Calculated properties

Task: estimate the r2SCAN+rVV10 result for a shorted MIM capacitor with a wurtzite Al<sub>0.67</sub>Sc<sub>0.33</sub>N(0001) dielectric and Pt(001) electrodes (8-cation-plane alloy film, zigzag-chain minority-cation order, Pt (fcc) strained to match, abrupt contacts, single-domain state, planes indexed from the contact P points away from) (remark: not checked against measurements; the electrode is strained by up to 5.8%).
Answer: out-of-plane polar cation-anion offset in cation plane 7 0.51 Å and out-of-plane polar cation-anion offset in cation plane 8 0.58 Å